Relaxed structures from a DFT study of these cases:
- tetraisopropoxohafnium adsorbed on a full inhibitor layer of aniline (bound by aniline → C6H6N* + ½ H2; 2.7 per nm²) on bare W(110)
- the reaction [C6H5N]H* + Hf(OiPr)4 → [C6H5N]Hf(OiPr)3* + iPrOH (Hf(OiPr)4 = tetraisopropoxohafnium) at a full inhibitor layer of aniline (bound by aniline → C6H6N* + ½ H2; 2.7 per nm²) on bare W(110)
- the reaction Hf(OiPr)4 → C12H27HfO4* + H* (by C-H scission; Hf(OiPr)4 = tetraisopropoxohafnium) at a full inhibitor layer of aniline (bound by aniline → C6H6N* + ½ H2; 2.7 per nm²) on bare W(110)
- the reaction Hf(OiPr)4 → Hf(OiPr)3* + OiPr* (Hf(OiPr)4 = tetraisopropoxohafnium) at a full inhibitor layer of aniline (bound by aniline → C6H6N* + ½ H2; 2.7 per nm²) on bare W(110)
- tetraisopropoxohafnium adsorbed on a full inhibitor layer of aniline (bound by aniline → C6H6N* + ½ H2; 2.7 per nm²), less one molecule per cell, on bare W(110)
- the reaction Hf(OiPr)4 → Hf(OiPr)3* + OiPr* (Hf(OiPr)4 = tetraisopropoxohafnium) at a full inhibitor layer of aniline (bound by aniline → C6H6N* + ½ H2; 2.7 per nm²), less one molecule per cell, on bare W(110)

They can include metastable forms and reference structures, such as a clean host or a free molecule. Learned potentials proposed many of the starting structures, and made any amorphous part.

A slab (C36H52HfN4O4W84), relaxed in r2SCAN+rVV10 with the first 42 atoms held:
181
Lattice="12.9382 0 0 -5.9863 11.47 0 0 0 30" pbc="T T F"
W 3.862 0.273 6
W 11.586 0.819 6
W 6.373 1.365 6
W 1.159 1.912 6
W 8.883 2.458 6
W 3.669 3.004 6
W -1.545 3.55 6
W 6.179 4.096 6
W 0.965 4.643 6
W 8.69 5.189 6
W 3.476 5.735 6
W -1.738 6.281 6
W 5.986 6.827 6
W 0.772 7.374 6
W 8.497 7.92 6
W 3.283 8.466 6
W -1.931 9.012 6
W 5.793 9.558 6
W 0.579 10.104 6
W -4.635 10.651 6
W 3.09 11.197 6
W 0 0 8.235
W 7.724 0.546 8.235
W 2.51 1.092 8.235
W 10.235 1.639 8.235
W 5.021 2.185 8.235
W -0.193 2.731 8.235
W 7.531 3.277 8.235
W 2.317 3.823 8.235
W 10.042 4.37 8.235
W 4.828 4.916 8.235
W -0.386 5.462 8.235
W 7.338 6.008 8.235
W 2.124 6.554 8.235
W -3.09 7.101 8.235
W 4.635 7.647 8.235
W -0.579 8.193 8.235
W 7.145 8.739 8.235
W 1.931 9.285 8.235
W -3.283 9.832 8.235
W 4.441 10.378 8.235
W -0.772 10.924 8.235
W 3.87 0.271 10.442
W 0.76 7.401 10.427
W 3.288 8.454 10.434
W 0.592 10.106 10.432
W 3.123 11.186 10.437
W 11.597 0.839 10.466
W 6.353 1.357 10.457
W 1.151 1.915 10.531
W 8.898 2.477 10.501
W 3.641 3.012 10.48
W -1.561 3.555 10.473
W 6.202 4.076 10.466
W 0.965 4.644 10.486
W 8.69 5.195 10.492
W 3.464 5.742 10.481
W -1.765 6.276 10.478
W 5.994 6.819 10.461
W 8.485 7.918 10.481
W -1.927 9.023 10.468
W 5.805 9.557 10.515
W -4.63 10.653 10.495
W -0.386 5.515 12.544
W 7.836 0.525 12.626
W 4.852 4.859 12.646
W 2.077 6.564 12.63
W -0.598 8.231 12.63
W 1.936 9.241 12.641
W -3.291 9.801 12.625
W 4.412 10.421 12.596
W 2.634 1.049 12.713
W 10.253 1.7 12.65
W 5.023 2.157 12.658
W -0.155 2.776 12.668
W 7.5 3.227 12.653
W 7.265 6.031 12.697
W -3.038 7.161 12.669
W 4.619 7.635 12.708
W 7.095 8.736 12.688
W -0.695 10.92 12.686
W 12.814 0.026 12.835
W 2.271 3.896 12.858
W 10.053 4.357 12.895
H 8.307 4.622 13.654
N 6.194 2.045 14.391
N 2.589 5.578 14.403
N 1.056 3.025 14.455
N -2.882 6.007 14.47
C 6.52 0.632 14.551
C 3.955 6 14.579
C -5.032 10.294 14.611
C -3.673 10.952 14.588
C 1.103 1.61 14.653
H 10.293 1.99 14.687
C 0.007 9.69 14.677
C 2.376 10.425 14.715
C 7.931 0.35 14.773
C 2.381 0.944 14.835
C 10.188 3.122 14.793
C 4.881 4.921 14.844
C 5.748 7.683 14.826
C 1.434 9.346 14.818
C -0.472 11.073 14.825
H -0.416 5.043 14.889
C 6.274 5.262 14.913
C 6.754 6.607 14.915
C 4.334 7.374 14.876
H 7.938 9.252 14.945
C -0.128 0.97 15.027
H 9.185 5.871 14.972
H -0.676 8.932 15.076
H 3.392 10.247 15.087
H -2.903 10.381 15.114
C 6.759 11.042 15.09
H -1.773 3.396 15.215
H 2.017 5.639 15.24
H 6.042 2.549 15.264
H 0.749 3.537 15.28
H 4.505 4.038 15.349
H 6.946 4.507 15.298
H 6.011 8.614 15.31
H 8.506 1.029 15.372
H 11.999 1.579 15.395
H 3.636 8.04 15.368
H 1.674 8.47 15.412
C -1.961 6.41 15.461
H 7.638 6.816 15.511
H 5.907 10.545 15.536
H -1.32 11.309 15.457
H 3.079 1.348 15.563
H 8.223 2.802 15.617
C -0.69 5.846 15.585
C 9.191 3.171 15.975
H -3.333 7.831 16.299
C -2.355 7.371 16.403
O 8.972 4.477 16.492
C 0.139 6.197 16.65
H 9.911 1.273 16.809
H 1.088 5.692 16.802
H 4.774 2.472 16.917
C 9.69 2.296 17.127
H 7.408 8.661 17.051
C -1.511 7.746 17.437
H 10.606 2.735 17.532
H 4.042 4.793 17.62
C -0.26 7.153 17.576
H 5.256 7.501 17.566
H 8.951 2.238 17.934
H 5.871 1.54 17.953
C 5.008 2.209 17.952
O 7.762 6.968 18.118
C 7.214 8.26 18.058
H -1.835 8.501 18.145
H 5.256 9.179 18.141
Hf 8.107 5.08 18.15
O 6.489 4.06 18.311
C 5.712 8.194 18.275
H 4.15 1.672 18.362
H 0.392 7.423 18.398
C 4.156 4.472 18.66
C 5.293 3.466 18.759
H -3.959 9.183 18.89
H 3.216 4.031 18.998
H 7.52 10.182 18.997
C 7.904 9.162 19.068
H -1.107 4.729 19.161
H 4.367 5.353 19.268
H 5.498 7.85 19.29
O 9.226 4.671 19.654
H 5.431 3.183 19.812
H -1.544 3.154 19.853
C -1.404 4.212 20.078
H -2.221 6.846 20.084
H 7.729 8.792 20.082
C 10.245 4.817 20.613
H -0.599 4.308 20.809
C -2.529 6.285 20.97
H -3.473 6.698 21.329
H 9.936 4.262 21.51
H -1.773 6.417 21.747

A slab (C24H24N4W84), relaxed in r2SCAN+rVV10 with the first 42 atoms held:
136
Lattice="12.9382 0 0 -5.9863 11.47 0 0 0 25" pbc="T T F"
W 3.862 0.273 6
W 11.586 0.819 6
W 6.373 1.365 6
W 1.159 1.912 6
W 8.883 2.458 6
W 3.669 3.004 6
W -1.545 3.55 6
W 6.179 4.096 6
W 0.965 4.643 6
W 8.69 5.189 6
W 3.476 5.735 6
W -1.738 6.281 6
W 5.986 6.827 6
W 0.772 7.374 6
W 8.497 7.92 6
W 3.283 8.466 6
W -1.931 9.012 6
W 5.793 9.558 6
W 0.579 10.104 6
W -4.635 10.651 6
W 3.09 11.197 6
W 0 0 8.235
W 7.724 0.546 8.235
W 2.51 1.092 8.235
W 10.235 1.639 8.235
W 5.021 2.185 8.235
W -0.193 2.731 8.235
W 7.531 3.277 8.235
W 2.317 3.823 8.235
W 10.042 4.37 8.235
W 4.828 4.916 8.235
W -0.386 5.462 8.235
W 7.338 6.008 8.235
W 2.124 6.554 8.235
W -3.09 7.101 8.235
W 4.635 7.647 8.235
W -0.579 8.193 8.235
W 7.145 8.739 8.235
W 1.931 9.285 8.235
W -3.283 9.832 8.235
W 4.441 10.378 8.235
W -0.772 10.924 8.235
W 3.871 0.272 10.442
W 0.759 7.404 10.435
W 3.287 8.451 10.445
W 0.591 10.107 10.43
W 3.115 11.171 10.42
W 11.592 0.84 10.466
W 6.352 1.364 10.464
W 1.153 1.914 10.527
W 8.89 2.465 10.484
W 3.637 3.011 10.482
W -1.555 3.551 10.452
W 6.2 4.076 10.462
W 0.964 4.647 10.495
W 8.692 5.183 10.482
W 3.46 5.744 10.486
W -1.754 6.288 10.476
W 5.994 6.819 10.463
W 8.492 7.921 10.489
W -1.93 9.023 10.479
W 5.808 9.554 10.517
W -4.63 10.655 10.503
W 7.855 0.535 12.585
W 10.262 1.718 12.611
W 4.845 4.863 12.637
W -0.392 5.52 12.55
W -0.604 8.229 12.64
W -3.28 9.796 12.634
W 4.408 10.419 12.582
W 2.639 1.053 12.704
W 5.035 2.154 12.653
W -0.182 2.779 12.681
W 7.512 3.277 12.719
W 9.992 4.373 12.699
W 7.289 5.999 12.66
W 2.063 6.563 12.671
W -3.052 7.122 12.695
W 4.615 7.627 12.715
W 7.096 8.736 12.701
W 1.928 9.241 12.673
W -0.682 10.929 12.698
W 12.8 0.017 12.836
W 2.278 3.898 12.852
N 6.284 2.127 14.366
N 1.027 3.08 14.441
N 2.649 5.566 14.429
N 9.936 5.736 14.427
C 6.632 0.727 14.547
C 4.026 5.981 14.592
C -5.077 10.352 14.622
C -3.72 11.012 14.584
C 8.051 0.468 14.747
C 1.037 1.677 14.675
C 0.131 9.776 14.698
C 2.495 10.535 14.664
C 2.318 1.003 14.82
C 4.97 4.902 14.822
C 6.387 5.252 14.843
C 5.8 7.681 14.823
C 1.559 9.446 14.837
C -0.36 11.158 14.825
H 9.027 5.617 14.865
C 6.822 6.62 14.872
C 4.39 7.357 14.883
C -0.197 1.034 15.032
H 7.898 9.315 14.969
H 3.523 10.357 15.008
H -0.536 9.007 15.097
H -2.938 10.463 15.118
C 6.703 11.099 15.088
H 6.053 2.613 15.233
H 0.684 3.647 15.211
H 8.652 1.191 15.292
H 11.892 1.632 15.342
H 7.059 4.522 15.288
H 2.101 5.563 15.288
H 6.058 8.605 15.326
H -1.404 3.901 15.442
H 4.612 4.039 15.376
H 7.715 6.847 15.45
H 3.696 8.01 15.397
H 3.021 1.412 15.542
C -2.049 5.924 15.478
H 1.813 8.607 15.478
H 5.86 10.596 15.541
H -1.2 11.387 15.475
H -2.582 7.97 15.793
C -1.259 4.863 15.921
C -1.946 7.156 16.129
C -0.342 5.048 16.955
C -1.029 7.341 17.154
H 0.25 4.21 17.311
C -0.209 6.291 17.562
H -0.947 8.31 17.633
H 0.507 6.437 18.362

A slab (C36H52HfN4O4W84), relaxed in r2SCAN+rVV10 with the first 42 atoms held:
181
Lattice="12.9382 0 0 -5.9863 11.47 0 0 0 30" pbc="T T F"
W 3.862 0.273 6
W 11.586 0.819 6
W 6.373 1.365 6
W 1.159 1.912 6
W 8.883 2.458 6
W 3.669 3.004 6
W -1.545 3.55 6
W 6.179 4.096 6
W 0.965 4.643 6
W 8.69 5.189 6
W 3.476 5.735 6
W -1.738 6.281 6
W 5.986 6.827 6
W 0.772 7.374 6
W 8.497 7.92 6
W 3.283 8.466 6
W -1.931 9.012 6
W 5.793 9.558 6
W 0.579 10.104 6
W -4.635 10.651 6
W 3.09 11.197 6
W 0 0 8.235
W 7.724 0.546 8.235
W 2.51 1.092 8.235
W 10.235 1.639 8.235
W 5.021 2.185 8.235
W -0.193 2.731 8.235
W 7.531 3.277 8.235
W 2.317 3.823 8.235
W 10.042 4.37 8.235
W 4.828 4.916 8.235
W -0.386 5.462 8.235
W 7.338 6.008 8.235
W 2.124 6.554 8.235
W -3.09 7.101 8.235
W 4.635 7.647 8.235
W -0.579 8.193 8.235
W 7.145 8.739 8.235
W 1.931 9.285 8.235
W -3.283 9.832 8.235
W 4.441 10.378 8.235
W -0.772 10.924 8.235
W 0.754 7.398 10.428
W 3.284 8.452 10.431
W 0.588 10.108 10.429
W 3.11 11.181 10.426
W 3.875 0.279 10.451
W 11.591 0.842 10.461
W 6.351 1.365 10.479
W 1.153 1.914 10.528
W 8.892 2.469 10.494
W 3.645 3.007 10.493
W -1.549 3.555 10.462
W 6.196 4.068 10.459
W 0.964 4.641 10.494
W 8.699 5.179 10.473
W 3.461 5.739 10.481
W -1.752 6.288 10.474
W 5.993 6.82 10.456
W 8.491 7.923 10.483
W -1.932 9.024 10.477
W 5.803 9.556 10.518
W -4.635 10.65 10.508
W 7.841 0.53 12.621
W 10.264 1.715 12.615
W 4.86 4.863 12.64
W -0.39 5.521 12.563
W 7.287 6 12.617
W 2.065 6.562 12.647
W -0.612 8.237 12.645
W 1.923 9.237 12.621
W -3.298 9.794 12.63
W 4.402 10.428 12.582
W 2.626 1.05 12.692
W 5.053 2.17 12.732
W -0.168 2.767 12.697
W 7.528 3.275 12.718
W 9.996 4.377 12.718
W -3.058 7.129 12.667
W 4.59 7.649 12.682
W 7.084 8.702 12.742
W -0.704 10.92 12.688
W 2.295 3.902 12.841
W 6.799 11.461 12.83
N 6.262 2.092 14.448
N 2.669 5.562 14.398
N 9.889 5.793 14.445
N 1.072 3.101 14.45
C 6.567 0.652 14.555
C 4.03 6.022 14.563
C -5.106 10.367 14.639
C -3.741 11.007 14.584
C 1.081 1.699 14.677
C 6.419 5.417 14.74
C -0.016 9.715 14.693
C 2.381 10.387 14.682
C 7.982 0.327 14.76
C 2.335 0.993 14.813
C 5.017 4.99 14.802
C 6.782 6.832 14.785
C 5.701 7.827 14.809
C 1.405 9.336 14.805
C -0.453 11.11 14.83
H -0.62 4.875 14.87
H 8.976 5.751 14.884
C 4.317 7.413 14.852
C -0.176 1.083 14.988
H 7.854 9.343 15.018
H 8.797 3.076 15.075
H -0.711 8.98 15.116
H 3.392 10.178 15.052
H -2.963 10.433 15.101
C 6.683 11.149 15.075
H 0.75 3.643 15.249
H 11.936 1.718 15.279
H 7.125 4.776 15.258
H 2.132 5.535 15.261
H 5.902 8.753 15.332
H 8.592 0.985 15.355
H 4.706 4.142 15.408
C -2.139 6.261 15.422
H 7.646 7.067 15.401
H 3.578 8.026 15.35
H 1.629 8.459 15.403
H -1.302 11.376 15.449
H 3.101 1.41 15.459
C -0.858 5.715 15.537
H 5.83 10.683 15.55
O 8.576 3.07 16.049
H 10.553 3.577 16.077
H -3.5 7.717 16.229
C -2.52 7.261 16.329
H 10.348 1.098 16.495
Hf 6.394 2.436 16.619
C -0.01 6.112 16.569
H 0.95 5.625 16.71
C 9.826 3.186 16.798
H 1.915 2.816 16.938
O 4.512 2.035 16.976
H 5.456 6.518 17.218
C 10.264 1.826 17.305
C -1.658 7.681 17.331
H 2.465 10.326 17.269
H 2.362 0.425 17.443
H 2.991 4.094 17.528
C -0.399 7.1 17.466
O 6.418 4.076 17.646
H 9.193 5.098 17.572
O 7.133 1.077 17.791
H 11.241 1.909 17.788
C 2.531 3.135 17.781
H 0.066 10.806 17.757
C 9.635 4.168 17.929
H 9.538 1.447 18.024
H -1.973 8.461 18.014
C 3.603 2.088 18.056
H 7.009 6.628 18.063
C 5.953 6.362 18.176
C 2.985 0.715 18.292
H 0.267 7.409 18.261
C 2.1 10.402 18.293
H 10.602 4.397 18.382
C 0.862 11.284 18.352
H -2.221 11.433 18.419
C 5.83 4.911 18.613
H 1.885 3.272 18.651
H 8.977 3.743 18.688
H 4.76 4.665 18.689
H 1.868 9.395 18.651
H 5.505 7.03 18.916
H 2.892 10.814 18.923
H 4.152 2.384 18.965
H 2.365 0.723 19.192
H 5.487 0.635 19.821
C 0.382 11.464 19.784
C 6.471 4.668 19.971
H 7.515 4.989 19.962
H 6.438 3.606 20.223
H 0.13 10.502 20.235
H 7.157 0.462 20.379
H 5.946 5.228 20.749

A slab (C33H44HfN4O3W84), relaxed in r2SCAN+rVV10 with the first 42 atoms held:
169
Lattice="12.9382 0 0 -5.9863 11.47 0 0 0 30" pbc="T T F"
W 3.862 0.273 6
W 11.586 0.819 6
W 6.373 1.365 6
W 1.159 1.912 6
W 8.883 2.458 6
W 3.669 3.004 6
W -1.545 3.55 6
W 6.179 4.096 6
W 0.965 4.643 6
W 8.69 5.189 6
W 3.476 5.735 6
W -1.738 6.281 6
W 5.986 6.827 6
W 0.772 7.374 6
W 8.497 7.92 6
W 3.283 8.466 6
W -1.931 9.012 6
W 5.793 9.558 6
W 0.579 10.104 6
W -4.635 10.651 6
W 3.09 11.197 6
W 0 0 8.235
W 7.724 0.546 8.235
W 2.51 1.092 8.235
W 10.235 1.639 8.235
W 5.021 2.185 8.235
W -0.193 2.731 8.235
W 7.531 3.277 8.235
W 2.317 3.823 8.235
W 10.042 4.37 8.235
W 4.828 4.916 8.235
W -0.386 5.462 8.235
W 7.338 6.008 8.235
W 2.124 6.554 8.235
W -3.09 7.101 8.235
W 4.635 7.647 8.235
W -0.579 8.193 8.235
W 7.145 8.739 8.235
W 1.931 9.285 8.235
W -3.283 9.832 8.235
W 4.441 10.378 8.235
W -0.772 10.924 8.235
W -1.551 3.557 10.445
W 0.766 7.402 10.431
W 3.285 8.456 10.446
W 0.59 10.11 10.431
W 3.104 11.173 10.443
W 3.881 0.294 10.461
W 11.589 0.844 10.462
W 6.359 1.352 10.471
W 1.155 1.917 10.53
W 8.887 2.457 10.478
W 3.653 3.005 10.517
W 6.195 4.065 10.455
W 0.969 4.643 10.494
W 8.696 5.194 10.466
W 3.465 5.739 10.49
W -1.754 6.284 10.462
W 5.987 6.818 10.465
W 8.486 7.919 10.482
W -1.937 9.019 10.458
W 5.8 9.558 10.515
W -4.634 10.659 10.494
W 10.262 1.711 12.579
W 7.564 3.313 12.595
W 4.879 4.808 12.646
W -0.389 5.509 12.554
W 2.079 6.56 12.644
W -0.603 8.191 12.603
W -3.289 9.787 12.604
W 4.396 10.422 12.602
W 7.809 0.555 12.685
W 2.611 1.046 12.696
W -0.186 2.779 12.69
W 10.031 4.4 12.704
W 7.289 6.032 12.671
W -3.066 7.13 12.664
W 4.617 7.641 12.718
W 7.075 8.749 12.686
W 1.92 9.263 12.691
W -0.722 10.894 12.658
W 12.781 0.024 12.832
W 5.095 2.121 12.875
W 2.259 3.893 12.863
N 2.612 5.566 14.411
N 9.915 5.763 14.426
N 1.013 3.051 14.462
C 6.241 0.54 14.641
C 3.993 5.953 14.574
C 0.126 9.518 14.575
C -5.165 10.338 14.582
C -3.798 10.972 14.558
C 1.009 1.646 14.681
C 2.333 10.609 14.732
C 7.7 0.469 14.834
C 2.278 0.952 14.812
N 5.588 1.817 14.81
C 4.896 4.841 14.807
C 6.318 5.141 14.774
H 8.993 5.714 14.842
C 5.808 7.591 14.837
C 1.564 9.384 14.833
C -0.557 10.803 14.787
H -0.609 4.855 14.95
C 6.803 6.501 14.859
C 4.394 7.313 14.888
H -0.466 8.644 14.902
H 7.805 9.29 14.899
C -0.24 1.026 15.027
H -3.039 10.378 15.076
H 3.366 10.569 15.093
C 6.625 11.09 15.069
H 6.978 4.368 15.167
H 11.863 1.649 15.327
H 0.688 3.582 15.266
H 2.053 5.626 15.257
H 8.195 1.253 15.397
H 4.508 4.001 15.37
C -2.138 6.253 15.415
H 3.716 7.986 15.397
H 6.095 8.499 15.352
H -1.415 10.863 15.448
H 3.022 1.349 15.498
H 7.65 6.671 15.52
H 1.896 8.583 15.486
H 5.775 10.591 15.516
C -0.866 5.707 15.587
H 9.821 3.342 15.941
H -3.52 7.741 16.117
C -2.545 7.289 16.268
C -0.042 6.153 16.616
H 9.93 1.805 16.822
H 0.919 5.685 16.794
Hf 5.865 2.062 16.866
C 9.916 2.893 16.936
H 2.132 3.883 16.902
H 8.597 5.342 17.142
O 7.541 2.931 17.221
C -1.715 7.741 17.28
H 10.871 3.206 17.368
H 2.381 10.985 17.439
H 1.825 2.238 17.464
C -0.457 7.171 17.465
H 0.17 9.873 17.477
O 4.409 3.038 17.651
O 5.896 0.39 17.789
C 2.045 3.258 17.792
C 8.755 3.314 17.824
H -2.049 8.543 17.928
C 8.733 4.808 18.084
C 0.412 10.626 18.239
H 0.189 7.509 18.265
H 1.216 3.618 18.406
C 1.923 10.701 18.388
H 9.668 5.148 18.534
C 3.36 3.298 18.551
H 7.903 5.068 18.744
H 2.332 9.734 18.692
H 8.838 2.786 18.786
H 3.51 4.312 18.95
H 2.19 11.445 19.144
H 3.27 1.287 19.304
H -1.356 10.258 19.426
C -0.271 10.267 19.549
C 3.389 2.3 19.697
H 0.049 9.286 19.906
H 4.341 2.35 20.229
H -0.023 11.009 20.312
H 2.583 2.498 20.405

A slab (C30H46HfN3O4W84), relaxed in r2SCAN+rVV10 with the first 42 atoms held:
168
Lattice="12.9382 0 0 -5.9863 11.47 0 0 0 27.5" pbc="T T F"
W 3.862 0.273 6
W 11.586 0.819 6
W 6.373 1.365 6
W 1.159 1.912 6
W 8.883 2.458 6
W 3.669 3.004 6
W -1.545 3.55 6
W 6.179 4.096 6
W 0.965 4.643 6
W 8.69 5.189 6
W 3.476 5.735 6
W -1.738 6.281 6
W 5.986 6.827 6
W 0.772 7.374 6
W 8.497 7.92 6
W 3.283 8.466 6
W -1.931 9.012 6
W 5.793 9.558 6
W 0.579 10.104 6
W -4.635 10.651 6
W 3.09 11.197 6
W 0 0 8.235
W 7.724 0.546 8.235
W 2.51 1.092 8.235
W 10.235 1.639 8.235
W 5.021 2.185 8.235
W -0.193 2.731 8.235
W 7.531 3.277 8.235
W 2.317 3.823 8.235
W 10.042 4.37 8.235
W 4.828 4.916 8.235
W -0.386 5.462 8.235
W 7.338 6.008 8.235
W 2.124 6.554 8.235
W -3.09 7.101 8.235
W 4.635 7.647 8.235
W -0.579 8.193 8.235
W 7.145 8.739 8.235
W 1.931 9.285 8.235
W -3.283 9.832 8.235
W 4.441 10.378 8.235
W -0.772 10.924 8.235
W 3.872 0.273 10.431
W 11.585 0.841 10.447
W -1.548 3.555 10.439
W 0.754 7.399 10.44
W 3.292 8.447 10.446
W 0.586 10.102 10.42
W 3.112 11.164 10.417
W 6.355 1.368 10.459
W 1.154 1.921 10.521
W 8.883 2.46 10.473
W 3.644 3.015 10.473
W 6.209 4.084 10.471
W 0.964 4.649 10.49
W 8.7 5.201 10.495
W 3.465 5.746 10.482
W -1.75 6.285 10.486
W 6 6.82 10.475
W 8.494 7.905 10.513
W -1.946 9.002 10.5
W 5.807 9.553 10.512
W -4.624 10.654 10.499
W 7.834 0.525 12.566
W 10.247 1.697 12.583
W 10.034 4.369 12.646
W 4.849 4.851 12.635
W -0.431 5.517 12.597
W -0.597 8.223 12.617
W -3.282 9.818 12.623
W 4.402 10.41 12.587
W 2.634 1.079 12.675
W 5.033 2.148 12.651
W -0.204 2.783 12.681
W 7.529 3.269 12.723
W 7.35 6.004 12.73
W 2.053 6.559 12.651
W 4.64 7.616 12.726
W 7.102 8.757 12.692
W 1.936 9.239 12.675
W -0.693 10.931 12.68
W 12.778 0.03 12.79
W 2.278 3.918 12.834
W -3.073 7.059 12.949
N 6.233 2.087 14.383
N 0.991 3.177 14.421
N 2.629 5.585 14.407
C 6.588 0.686 14.535
C -5.146 10.46 14.55
C -3.791 11.116 14.543
C 4.01 5.969 14.593
C 0.176 9.724 14.605
C 8.005 0.447 14.721
C 0.982 1.786 14.665
C 2.507 10.54 14.665
C 2.251 1.098 14.784
C 4.909 4.85 14.817
C 6.332 5.14 14.842
C 5.856 7.585 14.841
C 1.601 9.427 14.822
C -0.381 11.085 14.794
C -0.267 1.143 14.947
C 6.827 6.48 14.901
C 4.429 7.329 14.895
H -0.475 8.917 14.947
H 7.823 9.413 14.853
H 3.536 10.401 15.025
C 6.628 11.198 15.017
H 0.552 3.769 15.128
O -2.886 7.01 15.104
H -3.014 10.599 15.102
H 8.601 1.217 15.177
H 11.832 1.764 15.241
H 6.991 4.374 15.244
H 2.051 5.562 15.244
H -2.469 8.971 15.24
H 5.992 2.556 15.257
H 4.512 3.99 15.349
H 6.151 8.507 15.332
H 7.754 6.632 15.438
H 3.764 8.014 15.406
H 2.974 1.5 15.489
H 1.857 8.592 15.466
H 5.79 10.694 15.483
H -1.196 11.258 15.495
Hf -2.295 4.978 15.705
C -2.691 8.169 15.947
O 10.495 3.062 16.123
O -0.373 5.169 16.189
H 10.064 1.084 16.32
H -0.627 7.635 16.314
H 8.091 8.329 16.283
H 7.992 2.555 16.58
C -3.909 8.554 16.779
C 10.05 2.002 16.932
H 1.947 3.77 16.9
C -1.49 8.007 16.861
H -3.885 9.628 16.986
H 1.949 6.297 17.054
H 0.453 2.861 17.188
H -1.232 8.975 17.301
C 8.624 2.235 17.411
O 9.761 5.398 17.397
C 1.051 3.706 17.525
C 0.255 5.003 17.47
H 11.967 1.4 17.741
H -1.703 7.305 17.668
H -3.916 8.036 17.733
H 8.202 1.321 17.834
C 1.167 6.176 17.81
H 7.329 6.363 17.782
H 0.629 7.116 17.897
C 11.002 1.761 18.097
H 8.605 3.018 18.164
H -0.541 4.953 18.225
H 7.334 4.709 18.392
H 1.37 3.511 18.552
C 7.695 5.721 18.584
C 9.216 5.747 18.642
H 11.159 2.687 18.654
H 10.589 1.01 18.775
H 1.665 5.98 18.762
H -3.41 6.777 18.874
H 7.268 6.066 19.529
H 9.443 3.856 19.714
H -2.085 4.92 19.79
C 9.763 4.895 19.782
H 9.409 5.295 20.736
